Calculated properties

amorphous In-Ga-Zn oxide (In:Ga:Zn = 3:1:1), In atom (bonded to 5 O; to 6 O without the defect; 2.73 Å from the defect) at an O vacancy holding one H (charge +1; as H on metal; the missing O was bonded to 2 In and 2 Zn; nearest metals Zn at 1.7 Å, Zn at 1.8 Å, In at 2.5 Å, In at 2.7 Å and Zn at 3.6 Å) / HSE06 on r²SCAN geometries (remark: such values missed their lab check, which had only other elements; a learned potential made the glass) / ¹¹⁵In nuclear quadrupole coupling constant (C_Q) 184 MHz
In$_{2}$O$_{3}$ in the amorphous state, In atom (bonded to 6 O; 2.03 Å from the defect) at an O vacancy (charge +2; the missing O was bonded to 3 In; nearest metals In at 2.0 Å, In at 2.1 Å, In at 2.2 Å, In at 3.4 Å and In at 3.6 Å) / LAK on r²SCAN geometries (remark: such values missed their lab check, which had only other elements; a learned potential made the glass) / ¹¹⁵In nuclear quadrupole coupling constant (C_Q) 141 MHz
amorphous indium-zinc oxide (2:1 In:Zn), In atom (bonded to 5 O; 3.22 Å from the defect) at an O vacancy with one H 2.8 Å away (charge -1; as H on metal; the missing O was bonded to 3 In; the metals nearest to the vacant site are In at 1.4 Å, Zn at 2.0 Å, Zn at 2.4 Å, In at 2.5 Å and Zn at 3.2 Å) / HSE06 on r²SCAN geometries (remark: such values missed their lab check, which had only other elements; a learned potential made the glass; the structure isn't a minimum in HSE06; it may ionize in a larger cell; metals trap two of the electrons, and in HSE06 such forms are almost never as stable as charge +1) / ¹¹⁵In nuclear quadrupole coupling constant (C_Q) -165 MHz
amorphous In-Ga-Zn-O (In:Ga:Zn = 3:2:1), In atom (bonded to 6 O; 3.49 Å from the defect) at an O vacancy holding one H (charge +1; as H on metal; the missing O was bonded to 1 In, 2 Ga and 1 Zn; nearest metals Ga at 1.9 Å, In at 2.4 Å, Zn at 2.5 Å, Ga at 2.6 Å and Ga at 3.5 Å) / DFT (r2SCAN) (remark: such values missed their lab check, which had only other elements; a learned potential made the glass; the sign means little, as η is near 1) / ¹¹⁵In nuclear quadrupole coupling constant (C_Q) -177 MHz / quadrupolar asymmetry 0.92
amorphous indium-zinc oxide (5:1 In:Zn), In atom (bonded to 5 O at 2.00 to 2.29 Å), defect-free, melt-quenched sample 5 / HSE06 on r²SCAN geometries (remark: such values missed their lab check, which had only other elements; a learned potential made the glass) / ¹¹⁵In nuclear quadrupole coupling constant (C_Q) -331 MHz
amorphous indium-gallium oxide (2:1 In:Ga), In atom (bonded to 6 O; 3.57 Å from the defect) at an O vacancy (charge 0; the missing O was bonded to 4 In; nearest metals In at 1.6 Å, In at 2.2 Å, In at 2.2 Å, In at 2.6 Å and In at 3.6 Å) / DFT (r2SCAN) (remark: such values missed their lab check, which had only other elements; a learned potential made the glass) / ¹¹⁵In nuclear quadrupole coupling constant (C_Q) -147 MHz / quadrupolar asymmetry 0.85
amorphous indium-gallium oxide (1:2 In:Ga), In atom (bonded to 5 O at 2.05 to 2.55 Å), defect-free, melt-quenched sample 8 / DFT (r2SCAN) (remark: such values missed their lab check, which had only other elements; a learned potential made the glass) / ¹¹⁵In nuclear quadrupole coupling constant (C_Q) -289 MHz / quadrupolar asymmetry 0.32
amorphous In-Ga-Zn oxide (In:Ga:Zn = 10:1:1), In atom (bonded to 5 O at 2.08 to 2.20 Å), defect-free, quenched sample 5 / DFT (r2SCAN) (remark: such values missed their lab check, which had only other elements; a learned potential made the glass) / ¹¹⁵In nuclear quadrupole coupling constant (C_Q) 258 MHz / quadrupolar asymmetry 0.79
amorphous indium-gallium oxide (3:1 In:Ga), In atom (bonded to 5 O; to 4 O without the defect; 3.32 Å from the defect) at interstitial H (charge -1; as a hydroxyl; nearest metals Ga at 2.3 Å, In at 2.6 Å, In at 2.8 Å, Ga at 3.0 Å and In at 3.3 Å) / LAK on r²SCAN geometries (remark: such values missed their lab check, which had only other elements; a learned potential made the glass; the structure isn't a minimum in HSE06; it may ionize in a larger cell; metals trap two of the electrons, and in HSE06 such forms are almost never as stable as charge +1; includes a lasting rearrangement of the glass) / ¹¹⁵In nuclear quadrupole coupling constant (C_Q) -130 MHz
amorphous In-Ga-Zn oxide (In:Ga:Zn = 4:1:1), In atom (bonded to 4 O; to 6 O without the defect; 2.71 Å from the defect) at an O vacancy holding one H (charge -1; as H on metal; the missing O was bonded to 4 In; nearest metals In at 1.6 Å, In at 2.0 Å, In at 2.3 Å, In at 2.7 Å and In at 3.8 Å) / LAK on r²SCAN geometries (remark: such values missed their lab check, which had only other elements; a learned potential made the glass; it may ionize in a larger cell; metals trap two of the electrons, and in HSE06 such forms are almost never as stable as charge +1) / ¹¹⁵In nuclear quadrupole coupling constant (C_Q) -164 MHz
amorphous In-Ga-Zn oxide (In:Ga:Zn = 5:1:6), In atom (bonded to 6 O at 2.08 to 2.37 Å), defect-free, quenched sample 7 / HSE06 on r²SCAN geometries (remark: such values missed their lab check, which had only other elements; a learned potential made the glass) / ¹¹⁵In nuclear quadrupole coupling constant (C_Q) 264 MHz
amorphous In-Ga-Zn oxide (In:Ga:Zn = 2:1:3), In atom (bonded to 7 O; to 6 O without the defect; 3.81 Å from the defect) at an O vacancy holding two H (charge 0; as two H on metals; the missing O was bonded to 1 Ga and 3 Zn; nearest metals Zn at 1.9 Å, Zn at 2.0 Å, Zn at 2.5 Å, Ga at 3.2 Å and Zn at 3.3 Å) / HSE06 on r²SCAN geometries (remark: such values missed their lab check, which had only other elements; a learned potential made the glass) / ¹¹⁵In nuclear quadrupole coupling constant (C_Q) -222 MHz
amorphous In-Zn oxide (In:Zn = 1:2), In atom (bonded to 6 O at 2.12 to 2.37 Å), defect-free, quenched sample 3 / HSE06 on r²SCAN geometries (remark: such values missed their lab check, which had only other elements; a learned potential made the glass) / ¹¹⁵In nuclear quadrupole coupling constant (C_Q) 193 MHz
amorphous indium-zinc oxide (1:5 In:Zn), In atom (bonded to 6 O; 3.55 Å from the defect) at an O vacancy holding one H (charge -1; as H on metal; the missing O was bonded to 4 Zn; nearest metals Zn at 1.7 Å, Zn at 1.8 Å, Zn at 1.9 Å, Zn at 2.1 Å and Zn at 3.2 Å) / HSE06 on r²SCAN geometries (remark: such values missed their lab check, which had only other elements; a learned potential made the glass; it may ionize in a larger cell; metals trap two of the electrons, and in HSE06 such forms are almost never as stable as charge +1) / ¹¹⁵In nuclear quadrupole coupling constant (C_Q) 215 MHz
amorphous In-Ga-Zn-O (In:Ga:Zn = 2:3:1), In atom (bonded to 5 O; 3.24 Å from the defect) at an O vacancy holding one H (charge -1; as H on metal; the missing O was bonded to 1 In, 1 Ga and 1 Zn; nearest metals In at 1.8 Å, Zn at 2.1 Å, Ga at 2.3 Å, In at 3.2 Å and In at 3.3 Å) / HSE06 on r²SCAN geometries (remark: such values missed their lab check, which had only other elements; a learned potential made the glass; it may ionize in a larger cell; metals trap two of the electrons, and in HSE06 such forms are almost never as stable as charge +1; includes a lasting rearrangement of the glass) / ¹¹⁵In nuclear quadrupole coupling constant (C_Q) 146 MHz
InGaZnO$_{4}$ in the amorphous state, In atom (neighbours O at 2.09, 2.15, 2.18, 2.20, 2.23 and 2.30 Å; nearest metal Ga at 3.01 Å; 2.77 Å from the defect) at interstitial H (charge +1; as a hydroxyl; nearest metals Ga at 2.5 Å, Ga at 2.5 Å, In at 2.8 Å, In at 2.8 Å and Ga at 3.2 Å) / DFT (r2SCAN) (remark: such values missed their lab check, which had only other elements; a learned potential made the glass; includes a lasting rearrangement of the glass; the sign means little, as η is near 1) / ¹¹⁵In nuclear quadrupole coupling constant (C_Q) -112 MHz / quadrupolar asymmetry 0.97
amorphous indium-zinc oxide (1:3 In:Zn), In atom (bonded to 5 O; 3.33 Å from the defect) (the lower in coupling of 2 such) at an O vacancy holding two H (charge 0; as two H on metals; the missing O was bonded to 1 In and 3 Zn; nearest metals In at 2.0 Å, Zn at 2.1 Å, Zn at 2.1 Å, Zn at 2.3 Å and In at 3.3 Å) / DFT (r2SCAN) (remark: such values missed their lab check, which had only other elements; a learned potential made the glass) / ¹¹⁵In nuclear quadrupole coupling constant (C_Q) 105 MHz / quadrupolar asymmetry 0.77
amorphous indium-zinc oxide (1:1 In:Zn), In atom (bonded to 6 O; 3.45 Å from the defect) at an O vacancy (charge +2; the missing O was bonded to 3 In and 1 Zn; nearest metals Zn at 1.8 Å, In at 2.5 Å, In at 2.7 Å, In at 2.7 Å and Zn at 3.0 Å) / HSE06 on r²SCAN geometries (remark: such values missed their lab check, which had only other elements; a learned potential made the glass; includes a lasting rearrangement of the glass) / ¹¹⁵In nuclear quadrupole coupling constant (C_Q) -282 MHz